Simulation summary

r²SCAN+rVV10 gives Cr₂Ni₂Se₅ [C2/m] a theoretical Eg of 0.0 eV.

r²SCAN+U predicts that AlCo₂LaO₅ [Cmcm] has a theoretical Eg of 3.0 eV.

r2SCAN meta-GGA gives ScIn3O6 [Pcca] a theoretical Eg of 2.2 eV.

DFT (PBEsol) predicts that Al₈RuFe₃ [P4₂/mnm] has a theoretical Eg of 0.0 eV.

r²SCAN+rVV10 predicts that Ni₃Fe₃Sb₄ [P-3m1] has a theoretical Eg of 0.0 eV.

r²SCAN+rVV10 gives TiCo₃S₅ [I-4] a theoretical Eg of 0.0 eV.

GW (G₀W₀@r²SCAN) gives Mo₂ZrO₈ [C2/m] a theoretical Eg of 4.8 eV.

r2SCAN meta-GGA predicts that Rh₂Nb₂B₃ [Cm] has a theoretical Eg of 0.0 eV.

HSE06 hybrid DFT predicts that K₃BI₆ [C2/m] has a theoretical Eg of 2.9 eV.

r²SCAN+rVV10 predicts that MoSnO₃ [P2₁/c] has a theoretical Eg of 0.9 eV.

HSE06 hybrid DFT predicts that ZnReCl6 [P-31c] has a theoretical Eg of 2.8 eV.

HSE06 hybrid DFT gives ZrCr₂GeS₆ [Fdd2] a theoretical Eg of 1.0 eV.

HSE06 hybrid DFT gives AlLiGe₂As₄ [I-4] a theoretical Eg of 1.3 eV.

r²SCAN+rVV10 predicts that Bi₃Ni₃Ti₂ [Fddd] has a theoretical Eg of 0.0 eV.

r²SCAN+rVV10 gives GeV2S7 [P1] a theoretical Eg of 0.4 eV.

r2SCAN meta-GGA predicts that ordered Hf₀.₅Ti₀.₅B₂ [P6/mmm] has a theoretical Eg of 0.0 eV.